DFT results

We ran r²SCAN+rVV10 on an epitaxial V film lattice-matched in plane to bare cubic TaN(100) (3 ML thick) (remark: includes a change of the substrate itself; a soft, vacancy-free slab, unlike the real crystal; the slab's layers can slide, which moves energies by 0.2 eV) and found that its E_vac − EF is 3.86 eV, its min. distance, first deposited layer to substrate nitrogen atoms is 2.07 Å, its QTAIM (Bader) charge per atom of the first layer is 0.40 e, its unsigned Hirshfeld spin moment per atom in the outermost layer is 1.07 Bohr magnetons and its surface-layer d-band centre with respect to the Fermi level is 0.71 eV.

We ran r²SCAN+rVV10 with HSE06 band edges on phosphorus in an interstitial position in 3R-InSe (remark: a lower state may be missing) and found that its ZPL (h⁺ capture at q = -1) is 0.68 eV.